Compound, Space group, System, Functional, Remark, Result
LaPb2NbO6, Pmm2, -, DFT-PBE, -, hole mass (harmonic mean over directions) 1.000 m_e
ordered Mg0.25Cd0.25Zn0.5O, Pm, -, optB88-vdW, -, hole mass (harmonic mean over directions) 0.595 m_e
ordered In0.125Ga0.875Se0.875S0.125, P3m1, -, PBE+D3(BJ), -, hole mass (harmonic mean over directions) 0.236 m_e
ZrGeSi2O8, P3m1, -, DFT-PBE, -, hole mass (harmonic mean over directions) 1.808 m_e
beta-Sn3N4, -, -, DFT-PBE, doubtful: the gap is so narrow that the bands may be inverted, hole mass (harmonic mean over directions) 3.125 m_e
Y3ScIn4Ga4N12, P3m1, -, DFT-PBEsol, -, hole mass (harmonic mean over directions) 0.696 m_e; shear modulus (Hill average) 64.46 GPa; Young's modulus (Hill average) 173.2 GPa; elastic constant C11 300.8 GPa; elastic constant C12 157.3 GPa
In2Ga3AsN4, P1, -, DFT-PBEsol, doubtful: the gap is so narrow that the bands may be inverted, hole mass (harmonic mean over directions) 0.077 m_e
ordered InP0.75As0.25, Cm, "+1.5% equibiaxial strain in (001), other strain components zero", rSCAN, -, "hole mass (harmonic mean over directions) 0.133 m_e; energy relative to the unstrained cell 5.055 meV/atom; mean in-plane stress, positive in tension 2.090 GPa"